Simulation summary

Task: estimate the r2SCAN+D3(BJ) result for rhombohedral U2SO3Cl4 (space group R3m).
Answer: ρ 5.331 g/cm^3, mean NN distance 2.260 Å, unit cell dimension a 4.959 Å, unit cell dimension c 30.62 Å, avg. NN distance (O) 1.746 Å and avg. NN distance (S) 2.261 Å

Q: What does PBEsol give for rhombohedral Bi2ScAlO6 (space group R3)?
A: The ρ is 7.947 g/cm^3, the mean NN distance is 2.018 Å, the unit cell dimension a is 5.543 Å, the unit cell dimension c is 13.80 Å, the average bond length from Al to its 6 closest atoms is 1.931 Å and the average bond length from Sc to its 6 closest atoms is 2.099 Å.

Q: What does r2SCAN give for orthorhombic Ba4Mg3ZnGe4 (space group Imm2)?
A: The ρ is 4.493 g/cm^3, the mean NN distance is 2.957 Å, the unit cell dimension a is 4.655 Å, the b-axis length is 19.26 Å, the unit cell dimension c is 8.065 Å and the average bond length from Zn to its 3 closest atoms is 2.649 Å.

Q: What does r2SCAN give for ScIn3Cr2O12 (space group Amm2)?
A: The ρ is 5.192 g/cm^3, the mean NN distance is 1.879 Å, the unit cell dimension a is 5.567 Å, the b-axis length is 5.546 Å, the unit cell dimension c is 14.20 Å and the average bond length from In to its 6 closest atoms is 2.188 Å.

Q: What does r2SCAN give for monoclinic Al2InGaN4 (space group Cm)?
A: The ρ is 5.149 g/cm^3, the mean NN distance is 1.926 Å, the unit cell dimension a is 21.73 Å, the b-axis length is 3.225 Å, the unit cell dimension c is 5.608 Å and the β (conventional cell) is 104.8 °.

Q: What does r2SCAN give for orthorhombic Ta3MoW4B4 (space group Amm2)?
A: The ρ is 15.39 g/cm^3, the mean NN distance is 2.310 Å, the unit cell dimension a is 4.837 Å, the b-axis length is 7.960 Å, the unit cell dimension c is 7.941 Å and the average bond length from Ta to its 15 closest atoms is 2.819 Å.

Task: estimate the r2SCAN result for monoclinic Ti2Pt2S5O3 (space group Cm).
Answer: ρ 6.189 g/cm^3, mean NN distance 2.079 Å, unit cell dimension a 9.584 Å, b-axis length 7.684 Å, unit cell dimension c 6.957 Å and β (conventional cell) 133.4 °

Q: What does r2SCAN give for Hg2Sn4TeSSe4 (space group Cmmm)?
A: The ρ is 7.079 g/cm^3, the mean NN distance is 2.891 Å, the unit cell dimension a is 5.882 Å, the b-axis length is 18.32 Å, the unit cell dimension c is 5.885 Å and the average bond length from Hg to its 6 closest atoms is 3.015 Å.

Task: estimate the HSE06 result for Ba4Na4Se3SF4 (space group I4mm).
Answer: ρ 4.282 g/cm^3, mean NN distance 2.734 Å, unit cell dimension a 6.219 Å, unit cell dimension c 19.77 Å, average bond length from Se to its 4 closest atoms 2.873 Å and average bond length from S to its 4 closest atoms 2.783 Å

Q: What does HSE06 give for Mg2Cd2HgSeTe4 (space group Cm)?
A: The ρ is 5.298 g/cm^3, the mean NN distance is 2.733 Å, the unit cell dimension a is 23.67 Å, the b-axis length is 4.565 Å, the unit cell dimension c is 6.405 Å and the β (conventional cell) is 105.6 °.

Q: What does r2SCAN give for monoclinic GaAl3As2SbP (space group Pm)?
A: The ρ is 3.972 g/cm^3, the mean NN distance is 2.444 Å, the unit cell dimension a is 5.734 Å, the b-axis length is 4.062 Å, the unit cell dimension c is 8.134 Å and the β (conventional cell) is 90.11 °.

Q: What does r2SCAN give for monoclinic AgAuSn8 (space group P2/c)?
A: The ρ is 8.118 g/cm^3, the mean NN distance is 2.900 Å, the unit cell dimension a is 6.872 Å, the b-axis length is 13.00 Å, the unit cell dimension c is 6.516 Å and the β (conventional cell) is 118.1 °.

Q: What does r2SCAN give for triclinic Cu3AgSn2S4Se2 (space group P1)?
A: The ρ is 5.156 g/cm^3, the mean NN distance is 2.356 Å, the unit cell dimension a is 6.559 Å, the b-axis length is 6.811 Å, the unit cell dimension c is 6.835 Å and the average bond length from Ag to its 4 closest atoms is 2.577 Å.

Q: What does r2SCAN give for tetragonal MgCuO2 (space group P4/mmm)?
A: The ρ is 5.406 g/cm^3, the mean NN distance is 2.086 Å, the average bond length from Mg to its 6 closest atoms is 2.096 Å and the average bond length from Cu to its 6 closest atoms is 2.096 Å.

Q: What does PBEsol give for ZrMnCu4 (space group F-43m)?
A: The ρ is 8.265 g/cm^3, the mean NN distance is 2.555 Å, the unit cell dimension a is 6.852 Å and the average bond length from Cu to its 6 closest atoms is 2.423 Å.

Q: What does r2SCAN give for rhombohedral CoIr7Ge8 (space group R3)?
A: The ρ is 14.41 g/cm^3, the mean NN distance is 2.519 Å, the unit cell dimension a is 6.860 Å, the unit cell dimension c is 16.84 Å, the average bond length from Co to its 13 closest atoms is 2.753 Å and the average bond length from Ir to its 13 closest atoms is 2.797 Å.

Q: What does r2SCAN give for monoclinic Rb2In2As2O (space group C2/m)?
A: The ρ is 4.834 g/cm^3, the mean NN distance is 2.544 Å, the unit cell dimension a is 13.08 Å, the b-axis length is 4.305 Å, the unit cell dimension c is 8.069 Å and the β (conventional cell) is 121.1 °.

Task: estimate the r2SCAN result for orthorhombic La2Cu2Al5Ga (space group Amm2).
Answer: ρ 5.204 g/cm^3, mean NN distance 2.595 Å, unit cell dimension a 6.036 Å, b-axis length 6.035 Å, unit cell dimension c 10.68 Å and average bond length from Ga to its 4 closest atoms 2.634 Å

Task: estimate the HSE06 result for BeZn3HgTe5 (space group P1).
Answer: ρ 6.071 g/cm^3, mean NN distance 2.570 Å, unit cell dimension a 6.123 Å, b-axis length 7.469 Å, unit cell dimension c 7.498 Å and average bond length from Zn to its 4 closest atoms 2.661 Å

Task: estimate the r2SCAN result for Ru8Si3Ge9 (space group P1).
Answer: ρ 8.630 g/cm^3, mean NN distance 2.386 Å, unit cell dimension a 5.693 Å, b-axis length 5.712 Å, unit cell dimension c 9.152 Å and average bond length from Ge to its 2 closest atoms 2.413 Å

Q: What does PBEsol give for monoclinic Rh8CoNi (space group P2/m)?
A: The ρ is 12.02 g/cm^3, the mean NN distance is 2.590 Å, the unit cell dimension a is 4.596 Å, the b-axis length is 2.649 Å, the unit cell dimension c is 10.79 Å and the β (conventional cell) is 98.21 °.

Task: estimate the r2SCAN result for monoclinic GaAl4P4Sb (space group C2).
Answer: ρ 3.196 g/cm^3, mean NN distance 2.407 Å and average bond length from Ga to its 4 closest atoms 2.483 Å

Q: What does PBEsol give for Ni3Fe3Cu2 (space group Cmmm)?
A: The ρ is 8.905 g/cm^3, the mean NN distance is 2.457 Å, the unit cell dimension a is 6.880 Å, the b-axis length is 7.249 Å, the unit cell dimension c is 3.520 Å and the average bond length from Cu to its 12 closest atoms is 2.495 Å.

Task: estimate the r2SCAN result for MoWPd2Pt2 (space group Pmm2).
Answer: ρ 16.26 g/cm^3, mean NN distance 2.727 Å, unit cell dimension a 2.766 Å, b-axis length 3.948 Å, unit cell dimension c 16.51 Å and average bond length from Pt to its 12 closest atoms 2.770 Å